First-principles data

[RPBE] Mo self-diffusion along the coincidence interface of Mo(110) with bcc Ta(110), matched at 9:8 surface cells, rotated by 19.5°, Ta strained by 1.1% and 1.1% (remark: the same calculation in r2SCAN missed its lab check; an idealized interface; metastable, as the host can rebuild around the defect; the defect probably lies lower away from the interface; an atom of the conductor has entered the other material): energy required to form a Mo self-interstitial = 7.63 eV